First-principles data

The mean line of the regular Si atoms inside the Si in a stack of SiO2 on (110)-oriented Si was studied in PBEsol on HSE06 geometries (remark: one small model of the interface; the frozen core made Si's shifts 12% too large in test molecules), where its 1σ site-to-site variation in initial-state ΔBE(Si 2p) equals 0.04 eV.